{"compound": "Si dangling bond (backed by three N) near the interface of SiO2 on Si3N4", "system": "2.0 Å into the amorphous Si3N4 from interface 1", "method": "HSE06 hybrid DFT", "remark": "one site in one model; this method missed its lab check", "vertical charge transition level above the VBM of amorphous Si₃N₄ (charge +1 → 0) [eV]": 3.02, "reorganization energy in the final charge state, q = +1 → 0 [eV]": 1.92, "vertical charge transition level above the VBM of amorphous Si₃N₄ (charge 0 → +1) [eV]": -0.23, "reorganization energy in the final charge state, q = 0 → +1 [eV]": 1.34, "ΔQ (+1/0) [amu^½ Å]": 2.5}